Simulation summary

According to r2SCAN, Cs2PtF6 [P-3m1] has an energy separation between the two highest valence bands of 0.00 eV.
At the r2SCAN level, AuLi2Tl [F-43m] shows a DOS at E_F with SOC of 0.30 per eV per atom.
According to r2SCAN, C2SSc4Si [P-6m2] has a mean Bader basin volume V_Bader of Sc of 10.1 Å³, a mean Bader basin volume V_Bader of Si of 29.0 Å³, a mean Bader basin volume V_Bader of C of 17.8 Å³ and a mean Bader basin volume V_Bader of S of 22.8 Å³.
At the r2SCAN level, KLa5V2O13 [C2/m] shows a first-neighbor distance r(V–O) of 1.68 Å, a first-neighbor distance r(La–O) of 2.30 Å and a first-neighbor distance r(K–O) of 2.72 Å.
At the r2SCAN level, Co3Mo2Rh3 [Pm] shows a PDOS(E_F) of molybdenum 4d orbitals per eV per atom of Mo of 0.56, a PDOS(E_F) of cobalt 3d orbitals per eV per atom of Co of 0.59 and a PDOS(E_F) of rhodium 4d orbitals per eV per atom of Rh of 0.46.
At the r2SCAN+rVV10 level, Tl2MgGeSe4 [I-42m] shows an in-plane electron effective mass m*_ab of 0.42 mₑ and an effective mass of electrons along the crystallographic c axis of 0.37 mₑ.
According to r2SCAN, CaCu3Ir4O12 [Im-3] has an unsigned on-site spin magnetic moment (Cu, w/ SOC) of 0.49 μB and a net spin magnetisation including spin-orbit coupling of 0.57 μB per formula unit.
At the r2SCAN+U+rVV10 level, Br6RbSrV [P-31c] shows a saturation magnetic polarisation J_s of 0.072 T.
According to r2SCAN+rVV10, Y8GeBi3Te4 [R-3m] has a computed band-gap energy (incl. SOC) of 0.00 eV.
At the r2SCAN level, Al3PdRh2 [P4/mmm] shows a Rh 4d electron count per atom (filled states) of 8.5, a centroid of the occupied Rh 4d PDOS (E_F = 0) of -3.43 eV, a Pd 4d electron count per atom (filled states) of 9.4, a centroid of the occupied Pd 4d PDOS (E_F = 0) of -4.20 eV, an Al 3p electron count per atom (filled states) of 2.1 and a centroid of the occupied Al 3p PDOS (E_F = 0) of -4.64 eV.
At the r2SCAN level, MgCu6Al2 [C2/c] shows a first-neighbor distance r(Cu–Cu) of 2.45 Å, a first-neighbor distance r(Cu–Al) of 2.48 Å and a first-neighbor distance r(Mg–Cu) of 2.61 Å.
According to r2SCAN+rVV10, Cs3Se6TlU2 [C2/m] has a U 5f electron count per atom (filled states) of 2.9, an occupied U 5f band centre relative to the VBM of -0.83 eV, a Se 4p electron count per atom (filled states) of 4.7 and an occupied Se 4p band centre relative to the VBM of -2.35 eV.
At the r2SCAN level, half-Heusler MgPtSb shows an ε″ (interband, 3 eV) of 7.3 and an ε″ (interband, 5 eV) of 9.0.
According to r2SCAN, B2BaO6Y [R-3] has a reflectance at 450 nm of 5 %, a reflectance at 550 nm of 3 %, a reflectance at 633 nm of 3 % and a reflectance at 650 nm of 4 %.
At the r2SCAN level, AcAg2F8In [P2/m] shows a computed E_g^dir (with SOC) of 2.12 eV.
According to r2SCAN shifted to the HSE06 gap, AlHO4Sr3 [I4/mcm] has a direct absorption onset at α = 1 μm⁻¹ of 6.17 eV, a computed absorption threshold measured from the band-gap energy of 0.12 eV, a direct absorption onset at α = 10 μm⁻¹ of 6.58 eV, a direct optical absorption coefficient α at λ = 589 nm of 0.00 per μm and an ideal solar cell efficiency for a 0.5 μm thick absorber with direct absorption only of 0.0 %.